PBEsol gives substitutional lead on the gallium site (Pb_Ga) in GaSbP₆ (R3m) (1 in every 4, with +2% equibiaxial strain parallel to (0001) in the ordered crystal's frame) a density of states within about 0.4 eV of the Fermi level of 0.221 states/eV per atom.
LDA gives substitutional palladium on the nickel site (Pd_Ni) in RuNi (R3̄m) (1 out of 16) a density of states within about 0.4 eV of the Fermi level of 1.501 states/eV per atom.
PBE+D3(BJ) gives substitutional chlorine on the sulfur site (Cl_S) (site 1 of 3) in ordered ZrS₁.₅Te₀.₅ (P3m1) (1 in every 12, with +3% equibiaxial strain parallel to (0001) in the ordered crystal's frame) (remark: doubtful: the average over energy may be far from the value at the Fermi level itself, and can even change the other way) a density of states within about 0.4 eV of the Fermi level of 0.493 states/eV per atom.
LAK gives substitutional indium on the tin site (In_Sn) (site 2 of 2) in AgCuNiSn (Pmm2) (x_In = 25%) a density of states within about 0.4 eV of the Fermi level of 0.413 states/eV per atom.
PBE predicts that B2 CaHg has a density of states within about 0.4 eV of the Fermi level of 0.586 states/eV per atom.
SCAN predicts that substitutional indium on the aluminum site (In_Al) in Heusler VMn₂Al (1 out of 8) (remark: doubtful) has a density of states within about 0.4 eV of the Fermi level of 0.439 states/eV per atom, a spin polarisation near the Fermi level of 7.73 %, a net spin moment of the cell of 35.64 μB and a largest spin moment on one atom of 3.385 μB.
PBE predicts that Cl substituting for O (next to 1 Ir and 2 Ti) in TiIrO4 (Cmmm) (1 in 16) has a density of states within about 0.4 eV of the Fermi level of 0.338 states/eV per atom.
LDA+SOC predicts that substitutional tin on the antimony site (Sn_Sb) (site 2 of 3) in In₆PSb₅ (P3̄m1) (x_Sn = 20%) (remark: doubtful: the k-mesh, or the interpolation on it, may be too coarse) has a density of states within about 0.4 eV of the Fermi level of 0.535 states/eV per atom.
r2SCAN predicts that a neutral Sn vacancy in Si3Ge2Sn (P3m1) (24-atom cell) has a density of states within about 0.4 eV of the Fermi level of 0.253 states/eV per atom.
PBE predicts that substitutional silver on the platinum site (Ag_Pt) in Cu3Au-type PtNi₃ (x_Ag = 12.5%) has a density of states within about 0.4 eV of the Fermi level of 1.497 states/eV per atom, a spin polarisation near the Fermi level of -56.27 %, a net spin moment of the cell of 18.54 μB and a largest spin moment on one atom of 0.708 μB.
PBE predicts that a neutral carbon-on-niobium antisite defect (C_Nb) in TaNb₂C₃ (I4/mmm) (supercell of 30 atoms) has a density of states within about 0.4 eV of the Fermi level of 0.307 states/eV per atom.
LAK predicts that L11 PtCu (R3̄m) has a density of states within about 0.4 eV of the Fermi level of 0.464 states/eV per atom.
PBEsol predicts that a neutral molybdenum monovacancy (V_Mo) in NbMoAl₁₀ (R3̄) (supercell of 48 atoms) has a density of states within about 0.4 eV of the Fermi level of 0.274 states/eV per atom.
r2SCAN gives a neutral H interstitial in YTiGe (P4/nmm) (24-atom cell) a density of states within about 0.4 eV of the Fermi level of 0.854 states/eV per atom.
PBEsol gives substitutional calcium on the lutetium site (Ca_Lu) in cubic Laves phase LuAl₂ (1 out of 8) a density of states within about 0.4 eV of the Fermi level of 0.495 states/eV per atom.
r2SCAN predicts that Au₃Ag₃In₂ (P2) has a density of states within about 0.4 eV of the Fermi level of 0.278 states/eV per atom.
r2SCAN predicts that Pb substituting for In in Pt8In2As (P4/mmm) (1 in 8) has a density of states within about 0.4 eV of the Fermi level of 0.415 states/eV per atom.
PBEsol gives Mo (Im-3m) a density of states within about 0.4 eV of the Fermi level of 0.637 states/eV per atom.
r2SCAN+D3(BJ) predicts that a neutral silicon-on-carbon antisite defect (Si_C) in Ge₂SiC (P4̄m2) (supercell of 32 atoms) has a density of states within about 0.4 eV of the Fermi level of 0.045 states/eV per atom.
SCAN gives Sn3Si4Ge (Cm) a density of states within about 0.4 eV of the Fermi level of 0.147 states/eV per atom and an energy of mixing from Sn3Ge5 and Sn3Si5 in the Cm structure of 8.357 meV/atom.
r2SCAN+D3(BJ) gives a neutral oxygen interstitial (Oᵢ) in SnGeSi (P3m1) (supercell of 24 atoms) (remark: doubtful) a density of states within about 0.4 eV of the Fermi level of 0.038 states/eV per atom.
LDA predicts that WVS₄ (P6̄m2) has a density of states within about 0.4 eV of the Fermi level of 0.376 states/eV per atom, a spin polarisation near the Fermi level of -8.95 % and a largest spin moment on one atom of 0.392 μB.
r2SCAN+rVV10 gives Al₂InB₃Sb₃As₃ (Cm) a density of states within about 0.4 eV of the Fermi level of 0.083 states/eV per atom.
PBE predicts that a neutral aluminum monovacancy (V_Al) (site 1 of 4) in WPt₆Al₆ (Cm) (supercell of 26 atoms) has a density of states within about 0.4 eV of the Fermi level of 0.413 states/eV per atom.